Computed values

| compound | system | functional | remark | result |
|---|---|---|---|---|
| the gas-phase protolysis Al(CH3)Cl2 + HCl → AlCl3 + CH4 | - | transition-state theory with Eckart tunneling on PW6B95-D3(BJ)//ωB97X-D3(BJ) | the same calculation in ωB97M-V missed its lab check on rates | log10 of the high-pressure-limit rate constant (cm³ molecule⁻¹ s⁻¹) at 100 °C -15.4; log10 of the high-pressure-limit rate constant (cm³ molecule⁻¹ s⁻¹) at 200 °C -15.0; log10 of the high-pressure-limit rate constant (cm³ molecule⁻¹ s⁻¹) at 300 °C -14.7; log10 of the high-pressure-limit rate constant (cm³ molecule⁻¹ s⁻¹) at 400 °C -14.4 |
| gas-phase formation of CuH and GeH3Cl from CuCl and GeH4 via ligand exchange | - | transition-state theory with Eckart tunneling on CCSD(T)//ωB97X-D3(BJ) | not checked against measurements; its basis overbinds saddles with such heavy atoms, so the barrier is probably too low | log10 of the high-pressure-limit rate constant (cm³ molecule⁻¹ s⁻¹) at 100 °C -17.0; log10 of the high-pressure-limit rate constant (cm³ molecule⁻¹ s⁻¹) at 200 °C -15.3; log10 of the high-pressure-limit rate constant (cm³ molecule⁻¹ s⁻¹) at 300 °C -14.2; log10 of the high-pressure-limit rate constant (cm³ molecule⁻¹ s⁻¹) at 400 °C -13.5 |
| protonolysis reaction TaHI4(g) + H2(g) → TaH2I3(g) + HI(g) | - | transition-state theory with Eckart tunneling on CCSD(T)//ωB97X-D3(BJ) | the same calculation in ωB97M-V missed its lab check on rates; its basis overbinds saddles with such heavy atoms, so the barrier is probably too low | log10 of the high-pressure-limit rate constant (cm³ molecule⁻¹ s⁻¹) at 100 °C -29.0; log10 of the high-pressure-limit rate constant (cm³ molecule⁻¹ s⁻¹) at 200 °C -25.2; log10 of the high-pressure-limit rate constant (cm³ molecule⁻¹ s⁻¹) at 300 °C -22.8; log10 of the high-pressure-limit rate constant (cm³ molecule⁻¹ s⁻¹) at 400 °C -21.1 |
| protonolysis reaction Ta(CH3)3ClI(g) + HI(g) → Ta(CH3)3I2(g) + HCl(g) | - | transition-state theory with Eckart tunneling on ωB97M-V//ωB97X-D3(BJ) | this method missed its lab check on rates | log10 of the high-pressure-limit rate constant (cm³ molecule⁻¹ s⁻¹) at 100 °C -23.6; log10 of the high-pressure-limit rate constant (cm³ molecule⁻¹ s⁻¹) at 200 °C -21.5; log10 of the high-pressure-limit rate constant (cm³ molecule⁻¹ s⁻¹) at 300 °C -20.1; log10 of the high-pressure-limit rate constant (cm³ molecule⁻¹ s⁻¹) at 400 °C -19.1 |
| the gas-phase protolysis Hf(NH2)Cl3 + NH3 → Hf(NH2)2Cl2 + HCl | - | transition-state theory with Eckart tunneling on CCSD(T)//ωB97X-D3(BJ) | the same calculation in ωB97M-V missed its lab check on rates; its basis overbinds saddles with such heavy atoms, so the barrier is probably too low | log10 of the high-pressure-limit rate constant (cm³ molecule⁻¹ s⁻¹) at 100 °C -24.6; log10 of the high-pressure-limit rate constant (cm³ molecule⁻¹ s⁻¹) at 200 °C -22.2; log10 of the high-pressure-limit rate constant (cm³ molecule⁻¹ s⁻¹) at 300 °C -20.6; log10 of the high-pressure-limit rate constant (cm³ molecule⁻¹ s⁻¹) at 400 °C -19.4 |
| protonolysis reaction RuCl3F(g) + HF(g) → RuCl2F2(g) + HCl(g) | - | transition-state theory with Eckart tunneling on PBE0-D3(BJ)//ωB97X-D3(BJ) | the same calculation in ωB97M-V missed its lab check on rates; a ground state's spin is unsure; needs a change of spin, so may be far slower; another path, which needs no crossing of spins, may set the rate | log10 of the rate constant in cm³ molecule⁻¹ s⁻¹ (100 °C, quintet path, high-pressure limit) -15.1; log10 of the rate constant in cm³ molecule⁻¹ s⁻¹ (200 °C, quintet path, high-pressure limit) -14.5; log10 of the rate constant in cm³ molecule⁻¹ s⁻¹ (300 °C, quintet path, high-pressure limit) -14.1; log10 of the rate constant in cm³ molecule⁻¹ s⁻¹ (400 °C, quintet path, high-pressure limit) -13.8 |
| gas-phase protolysis Rh(EtCp)(chd) + CH3OH → Rh(CH3O)(chd) + EtCpH | EtCpH: 1-ethylcyclopentadiene, chd: 1,3-cyclohexadiene | transition-state theory with Eckart tunneling on PBE0-D3(BJ)//ωB97X-D3(BJ) | the same calculation in ωB97M-V missed its lab check on rates | log10 of the high-pressure-limit rate constant (cm³ molecule⁻¹ s⁻¹) at 100 °C -32.6; log10 of the high-pressure-limit rate constant (cm³ molecule⁻¹ s⁻¹) at 200 °C -28.7; log10 of the high-pressure-limit rate constant (cm³ molecule⁻¹ s⁻¹) at 300 °C -26.2; log10 of the high-pressure-limit rate constant (cm³ molecule⁻¹ s⁻¹) at 400 °C -24.4 |
| gas-phase oxidative insertion of Ir(Me-amd)(CO)2 into H2O to form IrH(Me-amd)(OH)(CO)2 | Me-amd: N,N'-dimethylacetamidinate | transition-state theory with Eckart tunneling on r2SCAN-D4//ωB97X-D3(BJ) | the same calculation in ωB97M-V missed its lab check on rates; may be far slower at low pressure | log10 of the high-pressure-limit rate constant (cm³ molecule⁻¹ s⁻¹) at 100 °C -31.5; log10 of the high-pressure-limit rate constant (cm³ molecule⁻¹ s⁻¹) at 200 °C -27.8; log10 of the high-pressure-limit rate constant (cm³ molecule⁻¹ s⁻¹) at 300 °C -25.3; log10 of the high-pressure-limit rate constant (cm³ molecule⁻¹ s⁻¹) at 400 °C -23.5 |
| the gas-phase protolysis Sc(MeCp)3 + N2H4 → Sc(NH2NH)(MeCp)2 + MeCpH | MeCpH: 1-methylcyclopentadiene | transition-state theory with Eckart tunneling on PBE0-D3(BJ)//ωB97X-D3(BJ) | the same calculation in ωB97M-V missed its lab check on rates | log10 of the high-pressure-limit rate constant (cm³ molecule⁻¹ s⁻¹) at 100 °C -16.7; log10 of the high-pressure-limit rate constant (cm³ molecule⁻¹ s⁻¹) at 200 °C -16.4; log10 of the high-pressure-limit rate constant (cm³ molecule⁻¹ s⁻¹) at 300 °C -16.1; log10 of the high-pressure-limit rate constant (cm³ molecule⁻¹ s⁻¹) at 400 °C -15.8 |
| the gas-phase ligand exchange AlF3 + Si(CH3)3(N(CH3)2) → Al(N(CH3)2)F2 + SiF(CH3)3 | - | transition-state theory with Eckart tunneling on PBE0-D3(BJ)//ωB97X-D3(BJ) | not checked against measurements; overstated, as the saddle lies below the reactants; the pair may be trapped as a complex | log10 of the high-pressure-limit rate constant (cm³ molecule⁻¹ s⁻¹) at 100 °C -9.9; log10 of the high-pressure-limit rate constant (cm³ molecule⁻¹ s⁻¹) at 200 °C -11.0; log10 of the high-pressure-limit rate constant (cm³ molecule⁻¹ s⁻¹) at 300 °C -11.8; log10 of the high-pressure-limit rate constant (cm³ molecule⁻¹ s⁻¹) at 400 °C -12.4 |
| the gas-phase protolysis Ir(CH2CHCHCH2)Cp + HCOOH → Ir(CH2CHCHCH2)(HCOO) + CpH | - | transition-state theory with Eckart tunneling on PBE0-D3(BJ)//ωB97X-D3(BJ) | the same calculation in ωB97M-V missed its lab check on rates | log10 of the high-pressure-limit rate constant (cm³ molecule⁻¹ s⁻¹) at 100 °C -32.9; log10 of the high-pressure-limit rate constant (cm³ molecule⁻¹ s⁻¹) at 200 °C -29.0; log10 of the high-pressure-limit rate constant (cm³ molecule⁻¹ s⁻¹) at 300 °C -26.4; log10 of the high-pressure-limit rate constant (cm³ molecule⁻¹ s⁻¹) at 400 °C -24.6 |
| addition reaction OsO4 + SiH2Cl2 → OsO3(SiH2ClO)Cl in the gas phase | - | transition-state theory with Eckart tunneling on ωB97M-V//ωB97X-D3(BJ) | not checked against measurements; may be far slower at low pressure | log10 of the high-pressure-limit rate constant (cm³ molecule⁻¹ s⁻¹) at 100 °C -29.8; log10 of the high-pressure-limit rate constant (cm³ molecule⁻¹ s⁻¹) at 200 °C -26.5; log10 of the high-pressure-limit rate constant (cm³ molecule⁻¹ s⁻¹) at 300 °C -24.3; log10 of the high-pressure-limit rate constant (cm³ molecule⁻¹ s⁻¹) at 400 °C -22.7 |
| WOF4 + SiF2 → WO(SiF3)F3 (insertion, gas phase) | - | transition-state theory with Eckart tunneling on PW6B95-D3(BJ)//ωB97X-D3(BJ) | the same calculation in ωB97M-V missed its lab check on rates; overstated, as the saddle lies below the reactants; may be far slower at low pressure | log10 of the high-pressure-limit rate constant (cm³ molecule⁻¹ s⁻¹) at 100 °C -13.7; log10 of the high-pressure-limit rate constant (cm³ molecule⁻¹ s⁻¹) at 200 °C -13.8; log10 of the high-pressure-limit rate constant (cm³ molecule⁻¹ s⁻¹) at 300 °C -13.9; log10 of the high-pressure-limit rate constant (cm³ molecule⁻¹ s⁻¹) at 400 °C -13.9 |
| protonolysis reaction TaBr3F2(g) + HF(g) → TaBr2F3(g) + HBr(g) | - | transition-state theory with Eckart tunneling on PW6B95-D3(BJ)//ωB97X-D3(BJ) | the same calculation in ωB97M-V missed its lab check on rates | log10 of the high-pressure-limit rate constant (cm³ molecule⁻¹ s⁻¹) at 100 °C -13.2; log10 of the high-pressure-limit rate constant (cm³ molecule⁻¹ s⁻¹) at 200 °C -13.1; log10 of the high-pressure-limit rate constant (cm³ molecule⁻¹ s⁻¹) at 300 °C -13.0; log10 of the high-pressure-limit rate constant (cm³ molecule⁻¹ s⁻¹) at 400 °C -13.0 |
| gas-phase reaction AlH(CH3)2 + CH3C(O)OH → AlH(CH3C(O)O)(CH3) + CH4 | - | transition-state theory with Eckart tunneling on PBE0-D3(BJ)//ωB97X-D3(BJ) | the same calculation in ωB97M-V missed its lab check on rates; in ωB97M-V at 300 °C it's limited by collisions, so only an upper bound; overstated, as the saddle lies below the reactants | log10 of the high-pressure-limit rate constant (cm³ molecule⁻¹ s⁻¹) at 100 °C -9.4; log10 of the high-pressure-limit rate constant (cm³ molecule⁻¹ s⁻¹) at 200 °C -9.3; log10 of the high-pressure-limit rate constant (cm³ molecule⁻¹ s⁻¹) at 300 °C -9.3; log10 of the high-pressure-limit rate constant (cm³ molecule⁻¹ s⁻¹) at 400 °C -9.3 |
| the gas-phase insertion NbH3Cp2 + SiF2 → NbH2(SiHF2)Cp2 | - | transition-state theory with Eckart tunneling on PBE0-D3(BJ)//ωB97X-D3(BJ) | the same calculation in ωB97M-V missed its lab check on rates; overstated, as the saddle lies below the reactants; may be far slower at low pressure | log10 of the high-pressure-limit rate constant (cm³ molecule⁻¹ s⁻¹) at 100 °C -12.1; log10 of the high-pressure-limit rate constant (cm³ molecule⁻¹ s⁻¹) at 200 °C -12.7; log10 of the high-pressure-limit rate constant (cm³ molecule⁻¹ s⁻¹) at 300 °C -13.1; log10 of the high-pressure-limit rate constant (cm³ molecule⁻¹ s⁻¹) at 400 °C -13.3 |
| gas-phase abstraction by CH3 from V(N(CH3)2)4, giving V(CH3NCH2)(N(CH3)2)3 + CH4 | - | transition-state theory with Eckart tunneling on PBE0-D3(BJ)//ωB97X-D3(BJ) | not checked against measurements | log10 of the high-pressure-limit rate constant (cm³ molecule⁻¹ s⁻¹) at 100 °C -14.4; log10 of the high-pressure-limit rate constant (cm³ molecule⁻¹ s⁻¹) at 200 °C -14.1; log10 of the high-pressure-limit rate constant (cm³ molecule⁻¹ s⁻¹) at 300 °C -13.8; log10 of the high-pressure-limit rate constant (cm³ molecule⁻¹ s⁻¹) at 400 °C -13.6 |
| the gas-phase protolysis WCl5 + H2O2 → W(OOH)Cl4 + HCl | - | transition-state theory with Eckart tunneling on ωB97M-V//ωB97X-D3(BJ) | this method missed its lab check on rates; strong spin-orbit coupling is left out | log10 of the high-pressure-limit rate constant (cm³ molecule⁻¹ s⁻¹) at 100 °C -16.1; log10 of the high-pressure-limit rate constant (cm³ molecule⁻¹ s⁻¹) at 200 °C -15.6; log10 of the high-pressure-limit rate constant (cm³ molecule⁻¹ s⁻¹) at 300 °C -15.3; log10 of the high-pressure-limit rate constant (cm³ molecule⁻¹ s⁻¹) at 400 °C -15.1 |
| the gas-phase ligand exchange SiCl(CH2CH3)2(CH3) + Zn(C2H5)2 → SiCl(CH2CH3)3 + Zn(C2H5)(CH3) | - | transition-state theory with Eckart tunneling on r2SCAN-D4//ωB97X-D3(BJ) | not checked against measurements; a lower saddle may exist | log10 of the high-pressure-limit rate constant (cm³ molecule⁻¹ s⁻¹) at 100 °C -41.6; log10 of the high-pressure-limit rate constant (cm³ molecule⁻¹ s⁻¹) at 200 °C -36.5; log10 of the high-pressure-limit rate constant (cm³ molecule⁻¹ s⁻¹) at 300 °C -33.1; log10 of the high-pressure-limit rate constant (cm³ molecule⁻¹ s⁻¹) at 400 °C -30.7 |
| the gas-phase abstraction MoH2Cp2 + F → MoHCp2 + HF | - | transition-state theory with Eckart tunneling on PW6B95-D3(BJ)//ωB97X-D3(BJ) | not checked against measurements; in ωB97M-V at 300 °C it's limited by collisions, so only an upper bound; overstated, as the saddle lies below the reactants | log10 of the high-pressure-limit rate constant (cm³ molecule⁻¹ s⁻¹) at 100 °C -9.3; log10 of the high-pressure-limit rate constant (cm³ molecule⁻¹ s⁻¹) at 200 °C -9.2; log10 of the high-pressure-limit rate constant (cm³ molecule⁻¹ s⁻¹) at 300 °C -9.2; log10 of the high-pressure-limit rate constant (cm³ molecule⁻¹ s⁻¹) at 400 °C -9.1 |
| protonolysis reaction NbF5(g) + CH3CH2OH(g) → Nb(CH3CH2O)F4(g) + HF(g) | - | transition-state theory with Eckart tunneling on PBE0-D3(BJ)//ωB97X-D3(BJ) | the same calculation in ωB97M-V missed its lab check on rates; overstated, as the saddle lies below the reactants | log10 of the high-pressure-limit rate constant (cm³ molecule⁻¹ s⁻¹) at 100 °C -14.1; log10 of the high-pressure-limit rate constant (cm³ molecule⁻¹ s⁻¹) at 200 °C -14.2; log10 of the high-pressure-limit rate constant (cm³ molecule⁻¹ s⁻¹) at 300 °C -14.2; log10 of the high-pressure-limit rate constant (cm³ molecule⁻¹ s⁻¹) at 400 °C -14.3 |
| the gas-phase protolysis SnCl2F2 + HF → SnClF3 + HCl | - | transition-state theory with Eckart tunneling on PW6B95-D3(BJ)//ωB97X-D3(BJ) | the same calculation in ωB97M-V missed its lab check on rates | log10 of the high-pressure-limit rate constant (cm³ molecule⁻¹ s⁻¹) at 100 °C -20.9; log10 of the high-pressure-limit rate constant (cm³ molecule⁻¹ s⁻¹) at 200 °C -19.3; log10 of the high-pressure-limit rate constant (cm³ molecule⁻¹ s⁻¹) at 300 °C -18.2; log10 of the high-pressure-limit rate constant (cm³ molecule⁻¹ s⁻¹) at 400 °C -17.3 |
| gas-phase ligand exchange WH2Cp2 + Al(C2H5)3 → WH(C2H5)Cp2 + AlH(C2H5)2 | - | transition-state theory with Eckart tunneling on ωB97M-V//ωB97X-D3(BJ) | not checked against measurements | log10 of the high-pressure-limit rate constant (cm³ molecule⁻¹ s⁻¹) at 100 °C -37.7; log10 of the high-pressure-limit rate constant (cm³ molecule⁻¹ s⁻¹) at 200 °C -33.1; log10 of the high-pressure-limit rate constant (cm³ molecule⁻¹ s⁻¹) at 300 °C -30.1; log10 of the high-pressure-limit rate constant (cm³ molecule⁻¹ s⁻¹) at 400 °C -28.0 |
| gas-phase ligand exchange VOCl3 + Al(N(CH3)2)3 → VO(N(CH3)2)Cl2 + Al(N(CH3)2)2Cl | - | transition-state theory with Eckart tunneling on ωB97M-V//ωB97X-D3(BJ) | not checked against measurements; one step's saddle wasn't found in DFT; overstated, as the saddle lies below the reactants | log10 of the high-pressure-limit rate constant (cm³ molecule⁻¹ s⁻¹) at 100 °C -11.1; log10 of the high-pressure-limit rate constant (cm³ molecule⁻¹ s⁻¹) at 200 °C -12.3; log10 of the high-pressure-limit rate constant (cm³ molecule⁻¹ s⁻¹) at 300 °C -13.0; log10 of the high-pressure-limit rate constant (cm³ molecule⁻¹ s⁻¹) at 400 °C -13.4 |
| gas-phase formation of Sn(C2H5)Cl and Al(C2H5)2Cl from SnCl2 and Al(C2H5)3 via ligand exchange | - | transition-state theory with Eckart tunneling on r2SCAN-D4//ωB97X-D3(BJ) | not checked against measurements; in ωB97M-V at 300 °C it's limited by collisions, so only an upper bound; overstated, as the saddle lies below the reactants | log10 of the high-pressure-limit rate constant (cm³ molecule⁻¹ s⁻¹) at 100 °C -9.6; log10 of the high-pressure-limit rate constant (cm³ molecule⁻¹ s⁻¹) at 200 °C -9.6; log10 of the high-pressure-limit rate constant (cm³ molecule⁻¹ s⁻¹) at 300 °C -10.1; log10 of the high-pressure-limit rate constant (cm³ molecule⁻¹ s⁻¹) at 400 °C -10.8 |
| the gas-phase oxidative addition RhH(CO)3 + HBr → RhH2Br(CO)3 | - | transition-state theory with Eckart tunneling on PW6B95-D3(BJ)//ωB97X-D3(BJ) | the same calculation in ωB97M-V missed its lab check on rates; may be far slower at low pressure | log10 of the high-pressure-limit rate constant (cm³ molecule⁻¹ s⁻¹) at 100 °C -16.6; log10 of the high-pressure-limit rate constant (cm³ molecule⁻¹ s⁻¹) at 200 °C -15.9; log10 of the high-pressure-limit rate constant (cm³ molecule⁻¹ s⁻¹) at 300 °C -15.4; log10 of the high-pressure-limit rate constant (cm³ molecule⁻¹ s⁻¹) at 400 °C -15.0 |
| gas-phase oxidative addition Ru(Me-amd)2(CO) + SiH2Cl2 → Ru(Me-amd)2(SiH2Cl)Cl(CO) | Me-amd: N,N'-dimethylacetamidinate | transition-state theory with Eckart tunneling on PBE0-D3(BJ)//ωB97X-D3(BJ) | the same calculation in ωB97M-V missed its lab check on rates; overstated, as the saddle lies below the reactants; may be far slower at low pressure; the pair may be trapped as a complex | log10 of the high-pressure-limit rate constant (cm³ molecule⁻¹ s⁻¹) at 100 °C -15.6; log10 of the high-pressure-limit rate constant (cm³ molecule⁻¹ s⁻¹) at 200 °C -15.7; log10 of the high-pressure-limit rate constant (cm³ molecule⁻¹ s⁻¹) at 300 °C -15.8; log10 of the high-pressure-limit rate constant (cm³ molecule⁻¹ s⁻¹) at 400 °C -15.8 |
| gas-phase protolysis Sc(Me-amd)Cp2 + CH3OH → Sc(CH3O)Cp2 + HMe-amd | HMe-amd: N,N'-dimethylacetamidine, Me-amd: N,N'-dimethylacetamidinate | transition-state theory with Eckart tunneling on r2SCAN-D4//ωB97X-D3(BJ) | the same calculation in ωB97M-V missed its lab check on rates; overstated, as the saddle lies below the reactants | log10 of the high-pressure-limit rate constant (cm³ molecule⁻¹ s⁻¹) at 100 °C -14.2; log10 of the high-pressure-limit rate constant (cm³ molecule⁻¹ s⁻¹) at 200 °C -14.5; log10 of the high-pressure-limit rate constant (cm³ molecule⁻¹ s⁻¹) at 300 °C -14.7; log10 of the high-pressure-limit rate constant (cm³ molecule⁻¹ s⁻¹) at 400 °C -14.8 |
| the gas-phase abstraction Nb(N(CH3)2)5 + CH3 → Nb(CH3NCH2)(N(CH3)2)4 + CH4 | - | transition-state theory with Eckart tunneling on r2SCAN-D4//ωB97X-D3(BJ) | not checked against measurements | log10 of the high-pressure-limit rate constant (cm³ molecule⁻¹ s⁻¹) at 100 °C -14.7; log10 of the high-pressure-limit rate constant (cm³ molecule⁻¹ s⁻¹) at 200 °C -14.4; log10 of the high-pressure-limit rate constant (cm³ molecule⁻¹ s⁻¹) at 300 °C -14.1; log10 of the high-pressure-limit rate constant (cm³ molecule⁻¹ s⁻¹) at 400 °C -13.9 |
| gas-phase protolysis Sc(Me-amd)Cp2 + HI → Sc(Me-amd)CpI + CpH | Me-amd: N,N'-dimethylacetamidinate | transition-state theory with Eckart tunneling on PW6B95-D3(BJ)//ωB97X-D3(BJ) | the same calculation in ωB97M-V missed its lab check on rates | log10 of the high-pressure-limit rate constant (cm³ molecule⁻¹ s⁻¹) at 100 °C -18.5; log10 of the high-pressure-limit rate constant (cm³ molecule⁻¹ s⁻¹) at 200 °C -17.7; log10 of the high-pressure-limit rate constant (cm³ molecule⁻¹ s⁻¹) at 300 °C -17.1; log10 of the high-pressure-limit rate constant (cm³ molecule⁻¹ s⁻¹) at 400 °C -16.7 |
| gas-phase oxygen atom transfer reaction IrH(PF3)3 + N2O → IrH(O)(PF3)3 + N2 | - | transition-state theory with Eckart tunneling on PW6B95-D3(BJ)//ωB97X-D3(BJ) | the same calculation in ωB97M-V missed its lab check on rates; needs a change of spin, so may be far slower; strong spin-orbit coupling is left out; a far lower saddle may exist | log10(k_∞/cm³ molecule⁻¹ s⁻¹) at 100 °C on the singlet surface -36.7; log10(k_∞/cm³ molecule⁻¹ s⁻¹) at 200 °C on the singlet surface -31.9; log10(k_∞/cm³ molecule⁻¹ s⁻¹) at 300 °C on the singlet surface -28.7; log10(k_∞/cm³ molecule⁻¹ s⁻¹) at 400 °C on the singlet surface -26.4 |
| the gas-phase silylation ZrCl4 + Si2Cl6 → Zr(SiCl3)Cl3 + SiCl4 | - | transition-state theory with Eckart tunneling on ωB97M-V//ωB97X-D3(BJ) | not checked against measurements | log10 of the high-pressure-limit rate constant (cm³ molecule⁻¹ s⁻¹) at 100 °C -40.3; log10 of the high-pressure-limit rate constant (cm³ molecule⁻¹ s⁻¹) at 200 °C -35.0; log10 of the high-pressure-limit rate constant (cm³ molecule⁻¹ s⁻¹) at 300 °C -31.5; log10 of the high-pressure-limit rate constant (cm³ molecule⁻¹ s⁻¹) at 400 °C -29.0 |